* GaTi₃C (Cmmm, #65), neutral interstitial Ti, supercell size: 30 atoms, reference: pure elements: SevenNet-0 (machine-learned potential) formation energy 1.35 eV